Relaxed structures from a DFT study of these cases:
- an S vacancy with added F near the interface of h-BN on monolayer MoS2
- an S vacancy near the interface of h-BN on monolayer MoS2

They can include metastable forms and reference structures, such as a clean host or a free molecule. Learned potentials proposed many of the starting structures, and made any amorphous part.

A periodic cell (B126FMo26N126S51, net moment 1 μB), relaxed in r2SCAN+rVV10:
330
Lattice="11.4384 0 0 0 19.8119 0 0 0 16.3476" pbc="T T T"
S 7.643 2.344 1.442
S 8.544 19.027 1.447
S 5.475 0.021 1.502
S 2.395 0.777 1.509
S 10.761 1.552 1.509
S 4.591 3.089 1.499
S 1.512 3.855 1.515
S 9.931 4.597 1.526
S 6.819 5.373 1.52
S 3.729 6.134 1.528
S 0.654 6.892 1.542
S 9.025 7.644 1.545
S 5.937 8.413 1.541
S 2.853 9.175 1.545
S 11.213 9.935 1.549
S 8.136 10.693 1.547
S 5.056 11.457 1.546
S 1.973 12.224 1.549
S 10.333 12.985 1.544
S 7.254 13.74 1.538
S 4.172 14.503 1.541
S 1.096 15.281 1.543
S 9.457 16.029 1.526
S 6.361 16.774 1.517
S 3.288 17.55 1.531
S 0.237 18.343 1.526
Mo 8.936 1.023 2.925
Mo 5.921 1.814 3.041
Mo 6.809 18.563 3.05
Mo 0.653 0.313 3.071
Mo 2.839 2.569 3.058
Mo 11.229 3.31 3.072
Mo 8.147 4.08 3.056
Mo 5.051 4.852 3.07
Mo 1.976 5.617 3.089
Mo 10.342 6.364 3.101
Mo 7.258 7.136 3.091
Mo 4.175 7.901 3.094
Mo 1.095 8.663 3.103
Mo 9.456 9.422 3.103
Mo 6.376 10.187 3.101
Mo 3.295 10.952 3.103
Mo 0.213 11.716 3.104
Mo 8.574 12.477 3.099
Mo 5.495 13.238 3.099
Mo 2.413 14.007 3.101
Mo 10.772 14.77 3.093
Mo 7.692 15.528 3.082
Mo 4.613 16.287 3.089
Mo 1.531 17.066 3.096
Mo 9.896 17.83 3.059
Mo 3.729 19.336 3.073
F 11.036 1.631 4.393
S 5.501 0.037 4.607
S 2.405 0.799 4.622
S 7.732 2.281 4.576
S 4.607 3.068 4.614
S 1.53 3.826 4.628
S 9.901 4.549 4.63
S 6.823 5.34 4.623
S 3.741 6.115 4.64
S 7.257 13.757 4.649
S 9.452 16.061 4.63
S 6.38 16.808 4.633
S 3.298 17.57 4.643
S 0.195 18.367 4.629
S 8.592 19.133 4.582
S 0.661 6.879 4.655
S 9.016 7.635 4.652
S 5.938 8.402 4.651
S 2.859 9.167 4.656
S 11.213 9.933 4.659
S 8.135 10.696 4.656
S 5.058 11.459 4.656
S 1.974 12.226 4.658
S 10.329 12.995 4.655
S 4.178 14.515 4.653
S 1.09 15.289 4.651
B 2.245 0.535 7.925
N 3.607 1.006 7.947
B 11.231 1.007 7.921
N 1.155 1.478 7.917
N 10.142 1.95 7.94
B 1.427 2.893 7.926
N 2.79 3.365 7.936
N 0.337 3.837 7.936
B 3.062 4.78 7.941
B 0.61 5.252 7.936
N 1.972 5.724 7.924
B 2.245 7.139 7.946
B 6.329 15.157 7.949
N 7.691 15.629 7.925
B 10.415 16.572 7.948
B 7.964 17.045 7.928
B 5.513 17.516 7.944
N 9.326 17.516 7.928
B 3.062 17.987 7.945
N 6.875 17.988 7.939
B 0.61 18.459 7.93
N 4.424 18.46 7.944
N 1.972 18.931 7.923
B 9.598 18.932 7.94
N 10.959 19.404 7.927
B 4.697 0.063 7.96
N 8.509 0.064 7.971
N 6.058 0.535 7.99
B 8.78 1.479 7.979
B 6.331 1.95 8.012
B 3.88 2.421 7.963
N 7.692 2.421 8.024
N 5.241 2.893 8.007
B 10.414 3.365 7.957
B 7.963 3.836 8.02
B 5.513 4.307 8.003
N 9.325 4.308 7.999
N 6.874 4.779 8.024
N 4.424 5.251 7.968
B 9.597 5.723 7.981
B 7.146 6.194 7.996
N 10.959 6.195 7.95
B 4.696 6.666 7.965
N 8.508 6.666 7.986
N 6.057 7.138 7.976
N 3.606 7.611 7.956
B 11.232 7.611 7.961
N 1.155 8.083 7.964
B 8.781 8.081 7.971
B 6.329 8.554 7.971
N 10.143 8.554 7.972
B 3.878 9.027 7.989
N 7.691 9.025 7.965
B 1.428 9.498 8.012
N 5.24 9.498 7.984
N 2.789 9.97 8.028
B 10.416 9.969 7.999
N 0.339 10.441 8.036
B 7.964 10.441 7.973
B 5.512 10.913 7.998
N 9.326 10.912 7.991
N 6.874 11.384 7.977
N 4.423 11.856 8.038
B 9.599 12.327 8.001
B 7.146 12.799 7.971
N 10.96 12.799 8.042
B 4.694 13.271 8.021
N 8.509 13.27 7.968
N 6.056 13.742 7.976
N 3.605 14.214 8.039
B 11.232 14.213 8.021
N 1.155 14.685 8.042
B 8.781 14.685 7.953
N 10.143 15.156 7.97
B 3.878 15.628 7.991
B 1.427 16.1 7.991
N 5.239 16.101 7.953
N 2.788 16.572 7.978
N 0.338 17.044 7.953
B 7.147 19.404 7.968
B 3.061 11.385 8.056
B 0.611 11.856 8.061
N 1.972 12.328 8.085
B 2.244 13.742 8.062
N 4.696 0.06 11.231
B 8.509 0.06 11.224
N 2.245 0.532 11.229
B 6.058 0.532 11.228
B 3.607 1.004 11.23
N 11.232 1.004 11.222
B 1.155 1.475 11.226
N 8.781 1.475 11.221
N 6.33 1.947 11.227
B 10.143 1.947 11.223
N 3.879 2.419 11.232
B 7.692 2.419 11.226
N 1.428 2.891 11.231
B 5.241 2.891 11.233
B 2.789 3.362 11.236
N 10.415 3.362 11.228
B 0.338 3.834 11.234
N 7.964 3.834 11.232
N 5.513 4.306 11.24
B 9.326 4.306 11.235
N 3.062 4.777 11.244
B 6.875 4.777 11.241
N 0.611 5.249 11.244
B 4.424 5.249 11.247
B 1.973 5.721 11.249
N 9.598 5.721 11.246
B 2.79 16.57 11.249
N 10.415 16.57 11.245
B 0.339 17.042 11.243
N 7.964 17.042 11.241
N 5.513 17.514 11.241
B 9.326 17.514 11.237
N 3.062 17.986 11.24
B 6.875 17.986 11.236
N 0.611 18.457 11.233
B 4.424 18.457 11.237
B 1.973 18.929 11.233
N 9.598 18.929 11.227
N 7.147 19.4 11.228
B 10.96 19.401 11.226
N 7.147 6.193 11.251
B 10.96 6.193 11.25
N 4.696 6.664 11.257
B 8.509 6.664 11.253
N 2.245 7.136 11.259
B 6.058 7.136 11.258
B 3.607 7.608 11.262
N 11.232 7.608 11.26
B 1.156 8.079 11.263
N 8.781 8.08 11.263
N 6.33 8.551 11.266
B 10.143 8.551 11.265
N 3.879 9.023 11.268
B 7.692 9.023 11.267
N 1.428 9.494 11.269
B 5.241 9.495 11.268
B 2.79 9.966 11.27
N 10.415 9.966 11.27
B 0.339 10.438 11.27
N 7.964 10.438 11.27
N 5.513 10.91 11.271
B 9.326 10.91 11.27
N 3.062 11.381 11.271
B 6.875 11.381 11.269
N 0.611 11.853 11.27
B 4.424 11.853 11.27
B 1.973 12.325 11.269
N 9.598 12.325 11.268
N 7.147 12.797 11.267
B 10.96 12.797 11.267
N 4.696 13.268 11.266
B 8.509 13.268 11.264
N 2.245 13.74 11.265
B 6.058 13.74 11.263
B 3.607 14.212 11.262
N 11.232 14.212 11.261
B 1.156 14.684 11.259
N 8.781 14.684 11.257
N 6.33 15.155 11.256
B 10.143 15.155 11.254
N 3.879 15.627 11.255
B 7.692 15.627 11.251
N 1.428 16.099 11.251
B 5.241 16.099 11.251
B 8.78 1.474 14.439
B 6.33 1.945 14.437
N 7.691 2.417 14.407
B 7.963 3.831 14.439
B 4.697 0.058 14.506
N 8.508 0.059 14.466
B 2.245 0.53 14.532
N 6.058 0.53 14.464
N 3.607 1.001 14.515
B 11.231 1.002 14.504
N 1.155 1.473 14.527
N 10.142 1.946 14.463
B 3.88 2.416 14.504
B 1.427 2.888 14.533
N 5.241 2.888 14.46
N 2.79 3.359 14.537
B 10.414 3.36 14.484
N 0.337 3.831 14.529
B 5.513 4.302 14.481
N 9.324 4.303 14.469
N 6.874 4.774 14.462
N 4.424 5.245 14.533
B 9.597 5.717 14.518
B 7.146 6.189 14.513
N 8.508 6.661 14.53
N 6.057 7.133 14.547
B 3.878 9.021 14.547
B 1.428 9.493 14.528
N 2.789 9.965 14.514
B 10.416 9.964 14.542
N 0.339 10.436 14.508
B 5.512 10.908 14.544
B 3.061 11.38 14.487
B 0.611 11.851 14.482
N 4.423 11.851 14.505
N 1.972 12.322 14.458
B 9.599 12.322 14.536
N 10.96 12.793 14.495
B 4.694 13.266 14.514
B 2.244 13.737 14.47
N 3.605 14.209 14.489
B 11.232 14.209 14.501
N 1.155 14.68 14.481
N 10.143 15.152 14.537
B 3.878 15.624 14.52
B 1.427 16.095 14.512
N 2.788 16.567 14.522
B 10.415 16.567 14.54
N 0.338 17.039 14.534
B 5.513 17.512 14.542
N 9.326 17.512 14.542
B 3.061 17.983 14.537
N 6.875 17.984 14.536
B 0.61 18.455 14.536
N 4.423 18.455 14.534
N 1.972 18.927 14.542
B 9.597 18.927 14.509
B 7.147 19.399 14.486
N 10.959 19.399 14.519
B 3.062 4.774 14.552
B 0.61 5.246 14.557
N 1.972 5.718 14.58
N 10.958 6.19 14.556
B 4.696 6.661 14.552
B 2.245 7.134 14.575
N 3.607 7.606 14.569
B 11.232 7.605 14.564
N 1.155 8.078 14.566
B 8.781 8.076 14.56
B 6.329 8.548 14.563
N 10.143 8.549 14.562
N 7.691 9.02 14.574
N 5.24 9.493 14.555
B 7.964 10.436 14.569
N 9.326 10.907 14.552
N 6.874 11.379 14.565
B 7.146 12.794 14.563
N 8.509 13.265 14.562
N 6.056 13.738 14.552
B 8.781 14.681 14.561
B 6.329 15.153 14.562
N 7.691 15.625 14.577
N 5.239 16.096 14.55
B 7.964 17.04 14.554

A periodic cell (B126FMo26N126S51, net moment 1 μB), relaxed in r2SCAN+rVV10:
330
Lattice="11.4384 0 0 0 19.8119 0 0 0 16.3476" pbc="T T T"
S 1.116 0.646 1.456
S 9.428 1.404 1.518
S 6.343 2.154 1.518
S 3.255 2.935 1.523
S 0.139 3.705 1.533
S 8.554 4.46 1.527
S 5.456 5.221 1.529
S 2.363 5.98 1.544
S 10.733 6.746 1.548
S 7.658 7.507 1.542
S 4.575 8.267 1.545
S 1.497 9.029 1.549
S 9.858 9.788 1.547
S 6.778 10.551 1.546
S 3.7 11.314 1.547
S 0.624 12.07 1.545
S 8.98 12.834 1.54
S 5.9 13.603 1.542
S 2.827 14.361 1.538
S 11.188 15.106 1.524
S 8.1 15.891 1.529
S 5.031 16.662 1.536
S 1.956 17.403 1.518
S 10.309 18.122 1.457
S 7.218 18.973 1.528
S 4.16 19.695 1.521
Mo 10.796 0.089 2.938
Mo 7.671 0.928 3.077
Mo 4.576 1.662 3.08
Mo 1.479 2.419 3.064
Mo 9.83 3.175 3.081
Mo 6.783 3.941 3.072
Mo 3.694 4.705 3.087
Mo 0.602 5.463 3.105
Mo 8.973 6.234 3.1
Mo 5.898 6.993 3.094
Mo 2.814 7.754 3.101
Mo 11.175 8.52 3.106
Mo 8.097 9.281 3.101
Mo 5.019 10.043 3.102
Mo 1.941 10.806 3.103
Mo 10.3 11.568 3.1
Mo 7.221 12.333 3.099
Mo 4.143 13.096 3.099
Mo 1.065 13.855 3.094
Mo 9.426 14.622 3.086
Mo 6.345 15.388 3.091
Mo 3.269 16.147 3.085
Mo 0.184 16.898 3.061
Mo 8.549 17.689 3.065
Mo 5.473 18.444 3.093
Mo 2.392 19.194 3.061
F 9.217 1.601 4.403
S 1.006 0.641 4.592
S 6.343 2.168 4.63
S 3.238 2.921 4.628
S 0.146 3.653 4.637
S 8.532 4.441 4.638
S 5.463 5.203 4.639
S 2.824 14.374 4.648
S 11.184 15.14 4.64
S 8.112 15.915 4.633
S 5.027 16.664 4.645
S 1.938 17.423 4.622
S 10.309 18.234 4.592
S 7.258 18.971 4.633
S 4.132 19.703 4.638
S 2.374 5.968 4.651
S 10.729 6.74 4.66
S 7.653 7.502 4.654
S 4.58 8.261 4.654
S 1.5 9.028 4.659
S 9.856 9.792 4.659
S 6.779 10.554 4.656
S 3.702 11.318 4.657
S 0.622 12.08 4.655
S 8.982 12.848 4.65
S 5.903 13.611 4.652
B 5.113 0.107 7.934
N 8.925 0.106 7.9
B 2.662 0.579 7.936
N 6.474 0.578 7.924
B 0.211 1.05 7.919
N 1.573 1.523 7.95
B 9.198 1.522 7.894
B 6.747 1.994 7.93
N 10.56 1.994 7.907
N 8.108 2.466 7.907
B 8.381 3.88 7.933
N 8.926 6.71 7.949
N 8.108 9.07 7.949
B 1.844 16.144 7.947
N 3.207 16.616 7.935
N 0.754 17.088 7.942
B 3.479 18.031 7.924
B 1.027 18.503 7.92
N 4.841 18.503 7.934
N 2.39 18.975 7.91
B 10.015 18.974 7.926
B 7.564 19.446 7.929
N 11.377 19.446 7.914
N 4.024 1.051 7.95
B 4.295 2.466 7.987
B 1.845 2.937 8.002
N 5.657 2.938 7.971
N 3.207 3.409 8.032
B 10.833 3.408 7.955
N 0.756 3.88 8.013
B 5.929 4.353 7.987
N 9.744 4.352 7.951
N 7.291 4.824 7.955
B 1.028 5.294 8.039
N 4.84 5.295 8.032
B 10.016 5.766 7.972
B 7.563 6.239 7.957
N 11.377 6.237 8.014
B 5.111 6.71 8.013
B 2.661 7.181 8.044
N 6.473 7.182 7.971
B 0.211 7.653 8.004
N 4.022 7.653 8.027
N 1.572 8.124 8.022
B 9.198 8.126 7.954
B 6.746 8.597 7.963
N 10.56 8.597 7.969
B 4.295 9.068 7.993
B 1.844 9.54 7.991
N 5.657 9.541 7.973
N 3.206 10.012 7.982
B 10.832 10.013 7.976
N 0.755 10.484 7.977
B 8.381 10.485 7.981
B 5.93 10.956 7.987
N 9.743 10.957 7.989
B 3.479 11.427 7.974
N 7.292 11.429 8.005
B 1.027 11.9 7.979
N 4.841 11.899 7.987
N 2.389 12.371 7.967
B 10.015 12.373 8.02
B 7.565 12.844 8.041
N 11.376 12.844 8.006
B 5.114 13.315 8.006
B 2.662 13.787 7.969
N 6.475 13.786 8.047
B 0.21 14.259 8.002
N 4.024 14.258 7.982
N 1.572 14.73 7.969
B 6.748 15.201 8.042
N 10.559 15.202 8.029
B 4.297 15.673 7.974
N 5.658 16.144 8.004
B 10.831 16.616 7.984
B 8.381 17.087 8.006
B 5.931 17.559 7.972
N 9.742 17.559 7.976
N 7.292 18.031 7.974
B 3.478 4.823 8.052
N 2.389 5.766 8.07
N 8.926 13.315 8.058
B 9.198 14.73 8.055
N 8.109 15.673 8.057
N 5.115 0.106 11.233
B 8.928 0.106 11.226
N 2.664 0.578 11.231
B 6.477 0.578 11.231
N 0.213 1.05 11.226
B 4.026 1.05 11.234
B 1.574 1.521 11.231
N 9.2 1.521 11.226
N 6.749 1.993 11.233
B 10.562 1.993 11.229
N 4.298 2.465 11.238
B 8.111 2.465 11.233
N 1.847 2.936 11.238
B 5.66 2.936 11.24
B 3.208 3.408 11.243
N 10.834 3.408 11.237
B 0.757 3.88 11.242
N 8.383 3.88 11.241
N 5.932 4.351 11.248
B 9.745 4.351 11.244
B 7.293 4.823 11.25
B 8.111 15.673 11.249
N 1.847 16.145 11.247
B 5.659 16.144 11.249
B 3.208 16.616 11.245
N 10.834 16.616 11.24
B 0.757 17.088 11.239
N 8.383 17.088 11.239
N 5.932 17.56 11.24
B 9.745 17.56 11.235
N 3.481 18.031 11.238
B 7.294 18.031 11.236
N 1.03 18.503 11.231
B 4.843 18.503 11.237
B 2.391 18.975 11.233
N 10.017 18.975 11.226
N 7.566 19.447 11.229
B 11.379 19.447 11.227
N 3.481 4.823 11.252
N 1.029 5.295 11.253
B 4.843 5.295 11.255
B 2.391 5.767 11.257
N 10.017 5.767 11.255
N 7.566 6.239 11.259
B 11.379 6.238 11.259
N 5.115 6.71 11.263
B 8.928 6.71 11.262
N 2.664 7.182 11.266
B 6.477 7.182 11.265
N 0.213 7.654 11.268
B 4.026 7.654 11.268
B 1.574 8.125 11.27
N 9.2 8.125 11.269
N 6.749 8.597 11.271
B 10.562 8.597 11.271
N 4.298 9.069 11.273
B 8.111 9.069 11.272
N 1.847 9.541 11.273
B 5.66 9.541 11.273
B 3.208 10.012 11.273
N 10.834 10.012 11.273
B 0.757 10.484 11.273
N 8.383 10.484 11.273
N 5.932 10.956 11.273
B 9.745 10.956 11.272
N 3.481 11.427 11.272
B 7.294 11.428 11.271
N 1.03 11.899 11.27
B 4.842 11.899 11.271
B 2.391 12.371 11.269
N 10.017 12.37 11.268
N 7.566 12.842 11.267
B 11.379 12.842 11.266
N 5.115 13.314 11.266
B 8.928 13.314 11.264
N 2.664 13.786 11.262
B 6.476 13.786 11.262
N 0.213 14.258 11.258
B 4.025 14.258 11.26
B 1.574 14.729 11.256
N 9.2 14.729 11.255
N 6.749 15.201 11.254
B 10.562 15.201 11.251
N 4.298 15.673 11.252
N 8.112 15.672 14.44
B 5.116 0.106 14.536
N 8.929 0.105 14.526
B 2.665 0.579 14.524
N 6.478 0.578 14.535
B 0.215 1.05 14.515
N 4.027 1.05 14.521
N 1.577 1.522 14.495
B 9.202 1.521 14.535
B 6.75 1.993 14.532
N 10.564 1.993 14.522
B 4.299 2.466 14.491
N 8.112 2.465 14.543
B 1.849 2.937 14.467
N 5.66 2.937 14.508
N 3.21 3.409 14.453
B 10.837 3.408 14.507
N 0.76 3.88 14.469
B 8.385 3.88 14.543
B 5.932 4.352 14.51
N 9.747 4.351 14.533
B 3.482 4.824 14.455
N 7.294 4.823 14.545
B 1.032 5.295 14.473
N 4.843 5.295 14.48
N 2.393 5.766 14.453
B 10.02 5.766 14.542
N 11.381 6.237 14.513
B 5.115 6.71 14.517
B 2.665 7.181 14.493
B 0.215 7.652 14.538
N 4.026 7.653 14.514
N 1.576 8.124 14.524
N 7.296 11.428 14.543
B 10.018 12.372 14.52
B 7.568 12.843 14.497
N 11.38 12.843 14.531
B 5.118 13.314 14.53
N 8.929 13.315 14.474
N 6.479 13.786 14.485
B 0.213 14.258 14.516
N 4.028 14.257 14.543
N 1.575 14.729 14.546
B 9.201 14.729 14.456
B 6.751 15.2 14.47
N 10.562 15.201 14.473
B 4.3 15.672 14.535
B 1.848 16.144 14.548
N 5.662 16.143 14.499
B 10.834 16.616 14.489
N 0.758 17.087 14.533
B 8.384 17.087 14.464
B 5.934 17.558 14.512
N 9.745 17.559 14.472
N 7.295 18.03 14.494
B 1.031 18.503 14.54
N 4.845 18.502 14.544
B 10.018 18.973 14.509
B 7.567 19.445 14.521
N 11.38 19.446 14.527
B 7.567 6.238 14.565
N 8.929 6.709 14.58
N 6.477 7.181 14.564
B 9.202 8.125 14.588
B 6.75 8.597 14.582
N 10.564 8.596 14.578
B 4.299 9.068 14.555
N 8.112 9.069 14.598
B 1.848 9.539 14.558
N 5.661 9.54 14.576
N 3.21 10.011 14.567
B 10.835 10.012 14.573
N 0.759 10.484 14.572
B 8.385 10.485 14.568
B 5.934 10.956 14.561
N 9.746 10.957 14.559
B 3.483 11.427 14.572
B 1.03 11.9 14.564
N 4.845 11.899 14.558
N 2.393 12.371 14.574
B 2.665 13.786 14.559
N 3.21 16.616 14.559
B 3.482 18.031 14.556
N 2.393 18.975 14.555

A periodic cell (B126FMo26N126S51, net moment 1 μB), relaxed in r2SCAN+rVV10:
330
Lattice="11.4384 0 0 0 19.8119 0 0 0 16.3476" pbc="T T T"
S 7.198 2.285 1.445
S 8.101 18.971 1.45
S 1.952 0.716 1.511
S 10.316 1.492 1.512
S 4.149 3.029 1.501
S 1.07 3.795 1.517
S 9.484 4.539 1.529
S 6.372 5.314 1.523
S 3.286 6.075 1.53
S 0.211 6.835 1.546
S 8.58 7.585 1.548
S 5.492 8.353 1.543
S 2.408 9.117 1.548
S 4.61 11.396 1.549
S 9.89 12.924 1.547
S 6.811 13.679 1.541
S 3.725 14.444 1.544
S 0.649 15.221 1.545
S 9.015 15.97 1.528
S 5.918 16.717 1.519
S 2.843 17.491 1.533
S 11.23 18.283 1.528
S 5.032 19.776 1.504
S 10.769 9.877 1.552
S 7.694 10.632 1.55
S 1.526 12.165 1.551
Mo 8.492 0.966 2.929
Mo 5.477 1.755 3.043
Mo 0.209 0.253 3.073
Mo 2.396 2.509 3.059
Mo 10.784 3.25 3.074
Mo 7.7 4.021 3.059
Mo 4.606 4.793 3.072
Mo 1.533 5.557 3.092
Mo 9.897 6.306 3.105
Mo 6.812 7.077 3.093
Mo 3.731 7.842 3.096
Mo 0.652 8.606 3.106
Mo 9.012 9.362 3.106
Mo 5.931 10.126 3.103
Mo 2.849 10.893 3.106
Mo 11.207 11.657 3.107
Mo 8.131 12.416 3.102
Mo 5.05 13.178 3.101
Mo 1.966 13.948 3.103
Mo 10.328 14.711 3.096
Mo 7.249 15.47 3.084
Mo 4.168 16.228 3.09
Mo 1.086 17.007 3.098
Mo 9.452 17.771 3.062
Mo 6.366 18.506 3.052
Mo 3.285 19.277 3.075
F 10.594 1.571 4.395
S 1.963 0.738 4.623
S 7.285 2.223 4.58
S 4.164 3.008 4.616
S 1.088 3.765 4.63
S 9.454 4.489 4.633
S 6.376 5.28 4.626
S 3.299 6.056 4.643
S 9.009 16.002 4.633
S 5.937 16.752 4.635
S 2.853 17.511 4.644
S 11.188 18.306 4.631
S 8.148 19.075 4.584
S 5.058 19.791 4.608
S 0.218 6.821 4.658
S 8.571 7.576 4.656
S 5.492 8.341 4.654
S 2.414 9.11 4.659
S 10.769 9.876 4.662
S 7.692 10.635 4.659
S 4.612 11.399 4.659
S 1.528 12.168 4.66
S 9.887 12.935 4.657
S 6.814 13.697 4.651
S 3.731 14.457 4.654
S 0.643 15.229 4.654
B 4.838 0.082 7.932
N 8.65 0.083 7.945
B 2.385 0.555 7.937
N 6.2 0.554 7.94
N 3.748 1.026 7.928
B 11.373 1.027 7.95
B 4.02 2.442 7.939
N 2.93 3.385 7.948
B 3.202 4.8 7.947
N 4.565 5.271 7.939
B 4.837 6.687 7.945
N 3.748 7.631 7.942
N 10.284 15.177 7.943
B 10.557 16.592 7.929
N 0.48 17.063 7.939
B 8.105 17.064 7.932
N 9.467 17.536 7.913
N 7.015 18.007 7.934
B 0.752 18.48 7.935
N 4.564 18.479 7.945
N 2.114 18.951 7.936
B 9.739 18.952 7.929
B 7.289 19.423 7.937
N 11.101 19.424 7.935
N 1.296 1.499 7.956
B 8.923 1.498 7.967
B 6.473 1.97 7.961
N 10.284 1.97 7.965
N 7.834 2.441 7.993
B 1.568 2.914 7.97
N 5.383 2.913 7.952
B 10.556 3.385 8.006
N 0.479 3.857 8.005
B 8.106 3.856 8.014
B 5.655 4.328 7.962
N 9.467 4.327 8.039
N 7.016 4.799 7.998
B 0.751 5.271 7.996
N 2.112 5.743 7.96
B 9.739 5.742 8.027
B 7.288 6.214 7.991
N 11.1 6.214 8.013
N 8.65 6.686 8.011
B 2.385 7.159 7.955
N 6.199 7.158 7.96
B 11.373 7.629 7.987
N 1.296 8.102 7.969
B 8.922 8.101 7.987
B 6.471 8.574 7.972
N 10.283 8.573 7.98
B 4.02 9.046 7.978
N 7.833 9.045 7.975
B 1.57 9.518 7.987
N 5.382 9.518 7.988
N 2.931 9.99 8.005
B 10.556 9.989 7.976
N 0.48 10.461 7.99
B 8.104 10.461 7.982
B 5.654 10.934 8.024
N 9.467 10.932 7.972
B 3.204 11.405 8.046
N 7.015 11.405 8.011
B 0.753 11.876 8.011
B 9.739 12.348 7.977
B 7.287 12.82 8.013
N 11.102 12.819 7.989
N 8.649 13.291 7.979
N 6.198 13.763 8.044
B 11.374 14.233 7.982
N 1.297 14.705 8.015
B 8.922 14.705 7.958
B 6.47 15.177 8.005
B 4.02 15.648 8.032
N 7.831 15.649 7.957
B 1.569 16.12 7.985
N 5.381 16.12 8.007
N 2.93 16.591 7.998
B 5.654 17.535 7.96
B 3.203 18.007 7.957
N 4.565 11.876 8.066
N 2.114 12.347 8.054
B 4.837 13.291 8.069
B 2.387 13.762 8.055
N 3.748 14.234 8.076
N 4.836 0.08 11.231
B 8.649 0.08 11.225
N 2.385 0.551 11.23
B 6.198 0.551 11.228
B 3.747 1.023 11.231
N 11.373 1.023 11.224
B 1.296 1.495 11.228
N 8.921 1.495 11.222
N 6.47 1.967 11.227
B 10.283 1.967 11.225
N 4.019 2.438 11.233
B 7.832 2.438 11.227
N 1.568 2.91 11.233
B 5.381 2.91 11.234
B 2.93 3.382 11.237
N 10.555 3.382 11.231
B 0.479 3.853 11.236
N 8.104 3.853 11.235
N 5.653 4.325 11.242
B 9.466 4.325 11.238
N 3.202 4.797 11.246
B 7.015 4.797 11.243
N 0.751 5.269 11.247
B 4.564 5.268 11.249
N 9.739 5.74 11.249
B 2.93 16.59 11.249
N 10.555 16.59 11.246
B 0.479 17.061 11.244
N 8.105 17.061 11.242
N 5.653 17.533 11.241
B 9.466 17.533 11.238
N 3.202 18.005 11.24
B 7.015 18.005 11.236
N 0.751 18.476 11.235
B 4.564 18.477 11.237
B 2.113 18.948 11.235
N 9.739 18.948 11.229
N 7.287 19.42 11.228
B 11.1 19.42 11.228
B 2.113 5.74 11.252
N 7.287 6.212 11.254
B 11.1 6.212 11.254
N 4.836 6.684 11.259
B 8.649 6.684 11.257
N 2.385 7.155 11.262
B 6.198 7.155 11.261
B 3.747 7.627 11.264
N 11.373 7.627 11.264
B 1.296 8.099 11.266
N 8.921 8.099 11.266
N 6.47 8.57 11.268
B 10.283 8.571 11.268
N 4.019 9.042 11.27
B 7.832 9.042 11.27
N 1.568 9.514 11.272
B 5.381 9.514 11.271
B 2.93 9.986 11.272
N 10.555 9.986 11.273
B 0.479 10.457 11.273
N 8.104 10.457 11.273
N 5.654 10.929 11.273
B 9.466 10.929 11.272
N 3.202 11.401 11.273
B 7.015 11.401 11.272
N 0.751 11.873 11.272
B 4.564 11.873 11.271
B 2.113 12.344 11.271
N 9.738 12.344 11.27
N 7.287 12.816 11.268
B 11.1 12.816 11.269
N 4.836 13.288 11.267
B 8.649 13.288 11.266
N 2.385 13.759 11.266
B 6.198 13.759 11.264
B 3.747 14.231 11.263
N 11.372 14.231 11.263
B 1.296 14.703 11.261
N 8.921 14.703 11.259
N 6.471 15.175 11.256
B 10.283 15.175 11.256
N 4.019 15.647 11.255
B 7.832 15.646 11.252
N 1.568 16.118 11.252
B 5.381 16.118 11.251
N 10.28 1.963 14.439
N 7.83 2.434 14.444
B 10.552 3.378 14.439
N 9.463 4.321 14.435
B 4.834 0.076 14.529
N 8.647 0.077 14.494
B 2.382 0.548 14.525
N 6.196 0.548 14.511
N 3.744 1.02 14.534
B 11.369 1.021 14.482
N 1.292 1.492 14.496
B 8.919 1.492 14.454
B 6.469 1.963 14.489
B 4.016 2.435 14.527
B 1.564 2.907 14.493
N 5.379 2.906 14.512
N 2.926 3.378 14.526
B 8.102 3.849 14.451
N 0.475 3.85 14.464
B 5.651 4.321 14.523
B 3.199 4.793 14.548
N 7.013 4.792 14.493
B 0.747 5.264 14.504
N 2.109 5.736 14.55
B 9.735 5.735 14.481
B 7.285 6.207 14.524
N 11.096 6.208 14.505
N 8.646 6.679 14.514
B 11.369 7.622 14.549
N 2.928 9.983 14.542
B 5.65 10.926 14.523
B 3.2 11.398 14.502
N 7.012 11.398 14.537
B 0.75 11.869 14.536
N 4.561 11.869 14.482
N 2.111 12.34 14.493
B 7.284 12.813 14.527
B 4.833 13.284 14.468
B 2.383 13.755 14.482
N 6.194 13.756 14.487
N 3.744 14.227 14.455
B 11.371 14.227 14.546
N 1.294 14.698 14.511
B 6.466 15.17 14.506
B 4.016 15.641 14.479
N 7.828 15.642 14.546
B 1.566 16.113 14.522
N 5.377 16.113 14.491
N 2.927 16.585 14.503
B 8.101 17.058 14.548
B 5.65 17.528 14.517
B 3.199 18 14.524
N 7.012 18.001 14.53
B 0.748 18.473 14.538
N 4.561 18.472 14.527
N 2.11 18.945 14.536
B 9.736 18.945 14.525
B 7.285 19.416 14.513
N 11.097 19.417 14.519
N 4.561 5.264 14.563
B 4.834 6.679 14.576
B 2.382 7.151 14.572
N 6.196 7.151 14.567
N 3.744 7.623 14.589
N 1.293 8.095 14.57
B 8.918 8.094 14.553
B 6.468 8.567 14.567
N 10.28 8.566 14.565
B 4.017 9.039 14.564
N 7.829 9.038 14.57
B 1.566 9.51 14.56
N 5.378 9.511 14.556
B 10.553 9.982 14.574
N 0.477 10.454 14.561
B 8.101 10.454 14.566
N 9.463 10.925 14.578
B 9.736 12.341 14.567
N 11.098 12.812 14.553
N 8.646 13.284 14.557
B 8.918 14.699 14.561
N 10.281 15.17 14.571
B 10.553 16.586 14.565
N 0.476 17.057 14.553
N 9.463 17.53 14.563
